DD-PBE0 on HSE06 geometries predicts that the (V(B)–N(B)) defect complex in hexagonal boron nitride (at the measured lattice, charge -2, spin 1/2, about C1 symmetry, nucleus: B with 3 N at 1.42 to 1.52 Å, 2.55 Å from the atom with the most spin) has an isotropic component of the boron-11 hyperfine interaction of 2.02 MHz, a ¹¹B anisotropic hyperfine constant b (A∥ = a + 2b) of -1.09 MHz, a CQ(¹¹B) of 3.79 MHz and a local spin population from Voronoi analysis of 0.022 electrons.